Calculated properties

Calculations on an O atom (bonded to 4 In; 2.65 Å from the defect) at an O vacancy with one H 3.5 Å away (charge -1; as H on metal; the missing O was bonded to 2 In and 1 Ga; the metals nearest to the vacant site are In at 1.7 Å, In at 1.8 Å, In at 2.1 Å, In at 3.0 Å and In at 3.6 Å) in amorphous indium gallium zinc oxide with an atomic ratio of In:Ga:Zn = 4:1:1 with HSE06 on r²SCAN geometries (remark: such values missed their lab check; a learned potential made the glass; it may ionize in a larger cell; metals trap two of the electrons, and in HSE06 such forms are almost never as stable as charge +1) yield a C_Q(¹⁷O) of 2.10 MHz.
Calculations on a C atom (bonded to H and 2 C; one of 3 alike) of intact adsorbed pyridine on bare zinc-blende ZnS(110) (adsorbed at a surface density of 0.82 × 10¹⁴ per cm²) with r²SCAN on r²SCAN+rVV10 geometries yield a C Bader charge (ground state) of 0.03 e and a difference between the highest and lowest initial-state C 1s shifts of like atoms of 0.31 eV.
Calculations on an O atom (neighbours Ga at 1.86 Å (which has 4 O), In at 2.20 Å (6 O), In at 2.30 Å (3 O), In at 2.56 Å (6 O); 5.27 Å from the defect) at an O vacancy holding one H (charge 0; as H on metal; the missing O was bonded to 3 In and 1 Ga; nearest metals Ga at 2.1 Å, In at 2.5 Å, In at 2.7 Å, In at 3.2 Å and In at 3.2 Å) in non-crystalline In-Ga oxide of metal composition In:Ga = 1:1 with DFT (r2SCAN) (remark: not checked against measurements; a learned potential made the glass; this form is never the stable one in HSE06) yield a one-third of the trace of the ¹⁷O hyperfine tensor of -44.0 MHz, a principal ¹⁷O hyperfine coupling constant of smallest magnitude of -34.2 MHz, a principal ¹⁷O HFCC (middle in magnitude) of -34.3 MHz and a principal ¹⁷O hyperfine coupling constant of largest magnitude of -63.4 MHz.
Calculations on the gas-phase dissociative ionization e⁻ + Mo(NtBu)(OH) → Mo(NtBu) + OH⁺ + 2 e⁻ with CCSD(T)//ωB97X-D3(BJ) (remark: not checked against measurements; some of this molecule's thresholds have a large triples correction; a ground state's spin is unsure; spin-contaminated) yield a 0 K thermochemical limit for the reaction of 17.95 eV.
Calculations on the fragmentation of surface-bound Mo(PF3)2 into surface-bound Mo(PF3) and PF3 on the (001) face of beta-Mo2N terminated by molybdenum and nitrogen with harmonic transition-state theory on rev-vdW-DF2 (remark: this method missed its lab check on barriers; the barrier may be far too high, as the path may not begin at the reactant's lowest pose; no saddle, as the path falls straight to the products) yield a log10(k1/s⁻¹), forward step, T = 200 °C of 4.8, a log10(k1/s⁻¹), forward step, T = 300 °C of 6.2, a log10(k1/s⁻¹), forward step, T = 400 °C of 7.3 and a common logarithm of the rate constant of the back reaction in s⁻¹ per site, at 300 °C and unit coverages of 8.2.
With r²SCAN on HSE06 geometries, we obtain for an Os-on-Ga substitution (Os_{Ga}) in wurtzite gallium nitride in P6_3mc, hexagonal (charge +3, spin 1, about C3v symmetry, nucleus: Os with 4 N at 1.86 to 1.88 Å, part of the defect and with the most spin) a net unpaired spin inside the atomic Voronoi polyhedron of 1.033 electrons.
Calculations on the reaction Al-O + H2 → Al-H + H-O of one molecule with one Al-O bond in LaAlO3 (amorphous) (one representative site: d(Al–O) = 1.76 Å, attacked Al neighbors 4 O, leaving O neighbors 2 Al + 1 La, ∠Al–O–X = 113°, 125° from this bond) with transition-state theory on r²SCAN+rVV10 (remark: not checked against measurements; a learned potential made the glass; other bonds change too; includes the molecule's move from another atom, where it may react more easily; the attacked bond doesn't fully break; no tunnelling or back reaction) yield a decadic logarithm of the kinetic prefactor in s⁻¹ with the zero-point vibrational term at 25 °C of 14.1, a decadic logarithm of the kinetic prefactor in s⁻¹ with the zero-point vibrational term at 400 °C of 13.4 and a decadic logarithm of the kinetic prefactor in s⁻¹ with the zero-point vibrational term at 900 °C of 13.2.
Calculations on the etch step *ReF4 + *F → ReF5(g) (the Re is an adatom, and takes F from the terrace) on Re(0001) with 3.8 F/nm² on the terrace (in-plane supercell area: 1.05 nm2) with r²SCAN+rVV10 (remark: not checked against measurements) yield a ΔE_rxn before desorption of the products of 0.96 eV and a reaction energy with the product kept adsorbed in its lowest-energy geometry found of 0.24 eV.
Calculations on the gas-phase reaction WO2ClI + HI → WO2I2 + HCl with transition-state theory with Eckart tunneling on ωB97M-V//ωB97X-D3(BJ) (remark: this method missed its lab check on rates) yield a log10 of the fraction of collisions leading to reaction at 100 °C (high-pressure limit) of -13.9, a log10 of the fraction of collisions leading to reaction at 200 °C (high-pressure limit) of -11.9, a log10 of the fraction of collisions leading to reaction at 300 °C (high-pressure limit) of -10.6 and a log10 of the fraction of collisions leading to reaction at 400 °C (high-pressure limit) of -9.6.
Calculations on the band of the bend of CH bonded to two C and Co (mixed with the C-C stretch of CH bonded to two C and Co; the 3rd highest in wavenumber of 6 such; 2 modes per cell) at the reacting site after the step CoCp(CO)2 → Co(C5H5)(CO)* + CO* on bare Rh(111) (1.0 nm² cell) with DFT (PBEsol) (remark: not checked against measurements; the product may have lower forms) yield an IIR per cell (E ⊥ surface) of 1.0 km/mol.
Calculations on gaseous ZrClI (name: chloroiodozirconium) with G0W0@ωB97X-D3(BJ)//ωB97X-D3(BJ) (remark: not checked against measurements) yield an ionization energy of occupied level 1, counted from the highest, degenerate levels grouped of 7.6 eV, an ionization energy of occupied level 2, counted from the highest, degenerate levels grouped of 8.0 eV, an ionization energy of occupied level 3, counted from the highest, degenerate levels grouped of 10.1 eV, an ionization energy of occupied level 4, counted from the highest, degenerate levels grouped of 10.8 eV, an ionization energy of occupied level 5, counted from the highest, degenerate levels grouped of 12.0 eV and an ionization energy of occupied level 6, counted from the highest, degenerate levels grouped of 12.9 eV.
Calculations on a Si atom (in I2Si; bonded to 2 I, and to Ta of the surface) of reacted SiI4 (split into I2Si (on Ta) and 2 × I (on Ta)) on bare cubic TaN(100), distorted (coverage 0.65 per nm²) with PBEsol ΔSCF on r²SCAN+rVV10 geometries (remark: not checked against measurements; the thin slab distorts; the surface is metastable, as it has a lower form; the slab is probably too thin, so it may be 0.4 eV off; other products may be lower) yield a XPS chemical shift of Si 2p3/2 vs. Si bonded to 4 I in SiI4(g) (adsorbate-free surface work function added) of -5.38 eV.
With G0W0@ωB97X-D3(BJ)//ωB97X-D3(BJ), we obtain for gaseous As(O)H2 (name: dihydridooxoarsenic) (remark: not checked against measurements) an ionization energy of occupied level 13, counted from the highest, degenerate levels grouped of 30.0 eV.
With LAK on r²SCAN geometries, we obtain for a Ga atom (bonded to 4 O; 3.83 Å from the defect) at an O vacancy (charge +2; the missing O was bonded to 1 Ga and 3 Zn; nearest metals Ga at 2.2 Å, Zn at 2.7 Å, Zn at 2.8 Å, Zn at 2.8 Å and Zn at 3.1 Å) in amorphous Ga-Zn oxide (Ga:Zn = 1:1) (remark: such values missed their lab check; a learned potential made the glass; includes a lasting rearrangement of the glass) a C_Q(⁷¹Ga) of 18.7 MHz.
Calculations on the band of the Mo-Cl stretch of Cl bonded to Mo (one mode per cell) at the reacting site after the step MoO2Cl2 → MoOCl2* + O* on clean Co(0001) (slab model with a cell area of 0.8 nm²) with rev-vdW-DF2 (remark: not checked against measurements; the product may have lower forms) yield an IIR per cell (E ⊥ surface) of 21 km/mol.
With PBEsol ΔSCF on r²SCAN+rVV10 geometries, we obtain for a surface Zn atom (bonded to H and 3 O; 1.0 Å below the adsorbate-free surface's top heavy atom) beside reacted SiH4 (split into SiH3 (on O) and H (on Zn)) on hydroxylated wurtzite ZnO(0001), with 5.6 bridging OH per nm² (coverage 0.92 per nm²) (remark: its lab check passed, but had no case like this; the slab has an unscreened polarization field; the slab's own field lowers the top's lines by roughly 0.2 eV against the substrate's; its calibration, in a metal, may not carry over; other products may be lower) a Zn 2p3/2 binding energy (referenced to the vacuum level of the adsorbate-free surface, calibrated to one measured line) of 1024.03 eV.